[PBE+D3(BJ)] monoclinic CaCdCl4 [P2/m, #10]: bulk modulus = 18 GPa
[SevenNet-l3i5 (machine-learned potential)] rhombohedral HfNbO4 [R-3m, #166]: bulk modulus = 254 GPa